DFT results

amorphous In-Ga oxide (In:Ga = 1:2), O atom (bonded to 3 Ga; 2.89 Å from the defect) at an O vacancy holding one H (charge -1; as H on metal; the missing O was bonded to 2 In and 2 Ga; nearest metals In at 1.8 Å, Ga at 2.0 Å, In at 2.1 Å, Ga at 2.5 Å and Ga at 3.7 Å) by HSE06 on r2SCAN geometries (remark: such values missed their lab check; a learned potential made the glass; metals trap two of the electrons, and in HSE06 such forms are almost never as stable as charge +1) => oxygen-17 quadrupolar coupling C_Q 5.33 MHz
amorphous In-Ga oxide (In:Ga = 2:1), O atom (of a hydroxyl; neighbours In at 2.11 Å (which has 6 O), In at 2.14 Å (6 O), In at 2.35 Å (6 O); H at 0.975 Å; 0.97 Å from the defect) at interstitial H (charge -1; as a hydroxyl; nearest metals In at 2.4 Å, In at 2.5 Å, In at 2.5 Å, In at 2.6 Å and Ga at 3.0 Å) by LAK on r2SCAN geometries (remark: such values missed their lab check; a learned potential made the glass; metals trap two of the electrons, and in HSE06 such forms are almost never as stable as charge +1; includes a lasting rearrangement of the glass) => oxygen-17 quadrupolar coupling C_Q -5.66 MHz, quadrupole asymmetry parameter η 0.28
amorphous indium zinc oxide with an atomic In:Zn ratio of 2:1, O atom (bonded to 1 In and 2 Zn; to 2 In and 2 Zn without the defect; 3.93 Å from the defect) at an O vacancy holding one H (charge -1; as H on metal; the missing O was bonded to 4 In; nearest metals In at 2.0 Å, In at 2.2 Å, In at 2.3 Å, In at 2.6 Å and Zn at 3.5 Å) by HSE06 on r2SCAN geometries (remark: such values missed their lab check; a learned potential made the glass; it may ionize in a larger cell; metals trap two of the electrons, and in HSE06 such forms are almost never as stable as charge +1; the sign means little, as η is near 1) => oxygen-17 quadrupolar coupling C_Q 3.64 MHz
amorphous In-Ga-Zn-O (In:Ga:Zn = 2:3:1), O atom (bonded to 1 In, 1 Ga and 1 Zn; to 2 In, 1 Ga and 1 Zn without the defect; 3.24 Å from the defect) at an O vacancy holding one H (charge -1; as H on metal; the missing O was bonded to 3 In and 1 Ga; nearest metals Ga at 2.0 Å, In at 2.3 Å, In at 2.3 Å, In at 2.4 Å and Ga at 2.8 Å) by r²SCAN (remark: such values missed their lab check; a learned potential made the glass; it may ionize in a larger cell; metals trap two of the electrons, and in HSE06 such forms are almost never as stable as charge +1; includes a lasting rearrangement of the glass) => oxygen-17 quadrupolar coupling C_Q 5.17 MHz, quadrupole asymmetry parameter η 0.21
amorphous indium gallium oxide with an atomic In:Ga ratio of 1:1, O atom (bonded to 1 In and 2 Ga; 3.96 Å from the defect) at an O vacancy (charge +2; the missing O was bonded to 3 In and 1 Ga; nearest metals In at 2.1 Å, Ga at 2.2 Å, In at 2.3 Å, In at 2.6 Å and Ga at 3.4 Å) by r²SCAN (remark: such values missed their lab check; a learned potential made the glass) => oxygen-17 quadrupolar coupling C_Q -2.58 MHz, quadrupole asymmetry parameter η 0.56
amorphous In-Ga-Zn-O (In:Ga:Zn = 3:2:1), O atom (bonded to 2 In, 1 Ga and 1 Zn; to 1 In, 1 Ga and 1 Zn without the defect; 3.46 Å from the defect) at an O vacancy holding one H (charge +1; as H on metal; the missing O was bonded to 1 In and 2 Ga; nearest metals Ga at 1.7 Å, Ga at 2.1 Å, In at 2.5 Å, Ga at 3.0 Å and Zn at 3.6 Å) by r²SCAN (remark: such values missed their lab check; a learned potential made the glass) => oxygen-17 quadrupolar coupling C_Q 2.29 MHz, quadrupole asymmetry parameter η 0.82
amorphous indium gallium oxide with an atomic In:Ga ratio of 1:5, O atom (bonded to 3 Ga; 2.58 Å from the defect) at interstitial H (charge -1; as H on metal; nearest metals In at 1.8 Å, Ga at 2.5 Å, Ga at 2.7 Å, Ga at 2.9 Å and Ga at 3.0 Å) by r²SCAN (remark: such values missed their lab check; a learned potential made the glass; usually not the lowest form at this charge) => oxygen-17 quadrupolar coupling C_Q 6.39 MHz, quadrupole asymmetry parameter η 0.04
amorphous gallium zinc oxide with an atomic Ga:Zn ratio of 1:1, O atom (bonded to 1 Ga and 2 Zn; 2.83 Å from the defect) at an O vacancy holding one H (charge +1; as H on metal; the missing O was bonded to 2 Ga and 1 Zn; nearest metals Ga at 1.8 Å, Ga at 1.9 Å, Zn at 2.6 Å, Zn at 2.9 Å and Ga at 3.3 Å) by r²SCAN (remark: such values missed their lab check; a learned potential made the glass; the sign means little, as η is near 1) => oxygen-17 quadrupolar coupling C_Q 3.91 MHz, quadrupole asymmetry parameter η 0.95